Calculated properties

According to SCAN, alpha-MnAs has a DOS near EF (about ±0.2 eV) of 0.435 states/eV per atom, an average vF of 5.556 10⁵ m/s, a spin polarisation in the vicinity of the Fermi level of 4.40 % and a largest on-site spin moment of 3.579 μB. In the lab, it shows an ordered moment of 3.4 μB (NiAs type, for Mn).

According to r2SCAN, TiTaNbC3 (I4mm) (-1.6% biaxial strain in the (001) plane) has a DOS near EF (about ±0.2 eV) of 0.315 states/eV per atom, a strain-induced change in total energy of 13.79 meV atom⁻¹ and a mean in-plane normal stress in the tension-positive convention of -12.74 GPa.

According to revTPSS, Ta3NbP4 (Pmmm) has a DOS near EF (about ±0.2 eV) of 0.636 states/eV per atom.

At the LDA level, PtPd₂NiSi₄ (#6) (+1.5% isotropic strain within the (001) plane) shows a DOS near EF (about ±0.2 eV) of 0.272 states/eV per atom, a strain-induced change in total energy of 4.900 meV atom⁻¹ and a mean in-plane normal stress in the tension-positive convention of 3.698 GPa.

According to LDA, Cd₃Pb (#166) has a DOS near EF (about ±0.2 eV) of 0.382 states/eV per atom and an average vF of 9.835 10⁵ m/s.

At the PBEsol level, NbNi₃ (#221) (at a pressure of 7.5 GPa) shows a DOS near EF (about ±0.2 eV) of 1.629 states/eV per atom, an average vF of 1.664 10⁵ m/s, a spin polarisation in the vicinity of the Fermi level of 15.03 %, a G_VRH of 34.48 GPa, a modulus of elasticity (Hill average) of 99.08 GPa and a C11 of 332.6 GPa.

At the LAK level, beta1-NiZn shows a DOS near EF (about ±0.2 eV) of 0.300 states/eV per atom.

According to LDA, SbAlP₂ (#160) (remark: doubtful) has a DOS near EF (about ±0.2 eV) of 0.105 states/eV per atom.